First-principles data

Calculations on antifluorite lithium oxide with r²SCAN yield a density ρ of 2.08 g cm⁻³, a signed distance to the hull of all other phases (positive above) of -734 meV/atom and a cohesive energy of 3.98 eV atom⁻¹. Experiment gives it a density of 2.013 g/cm³ (given as specific gravity) and a cohesive energy of 4.16 eV per atom.

Calculations on Cs2KAg3P2 (space group R-3m, no. 166) with r2SCAN+rVV10 yield a density ρ of 4.79 g cm⁻³, a signed distance to the hull of all other phases (positive above) of 64 meV/atom and a cohesive energy of 2.74 eV atom⁻¹.

Calculations on NaSmO2 (space group Cccm, no. 66) with HSE yield a density ρ of 5.78 g cm⁻³ and a signed distance to the hull of all other phases (positive above) of 25 meV/atom.

Calculations on lead sesquioxide (space group R-3c, no. 167) with r²SCAN yield a density ρ of 8.55 g cm⁻³, a signed distance to the hull of all other phases (positive above) of 30 meV/atom and a cohesive energy of 3.91 eV atom⁻¹. Experimentally, Pb2O3 (monoclinic, P21/c) has a density of 10.05 g/cm³.

With GGA-PBE, we obtain for LaNi4Si (space group Cmmm) a density ρ of 7.67 g cm⁻³, a signed distance to the hull of all other phases (positive above) of -31 meV/atom, a cohesive energy of 5.17 eV atom⁻¹ and a D(E_F) of 0.70 per eV per atom.

With GGA-PBEsol, we obtain for Rb4Pb3P4S15 (space group P1, no. 1) a density ρ of 3.66 g cm⁻³.

With GGA-PBE, we obtain for LuNbCo2Sb2 (space group I-42d, no. 122) a density ρ of 9.26 g cm⁻³, a signed distance to the hull of all other phases (positive above) of -42 meV/atom and a cohesive energy of 5.01 eV atom⁻¹.

With r²SCAN, we obtain for FePdF5 (space group Pnna, no. 52) a density ρ of 4.81 g cm⁻³, a signed distance to the hull of all other phases (positive above) of 37 meV/atom and a cohesive energy of 3.95 eV atom⁻¹.